First-principles data

HSE06 ΔSCF on r2SCAN+rVV10 geometries predicts that a surface Hf atom (bonded to 6 O; 2.3 Å below the adsorbate-free surface's top heavy atom) beside intact adsorbed Hf(NMe2)4 on hydroxylated monoclinic HfO2(-111), with 2.3 terminal OH, 2.3 bridging OH and 2.3 H2O per nm² (coverage 0.76 per nm²) (remark: its lab check passed, but had no case like this; at best metastable, as a reacted form is lower; a bond of the surface opens; less sure for a transition metal in a compound) has a Hf 4f7/2 binding energy shift relative to the substrate peak of 0.10 eV.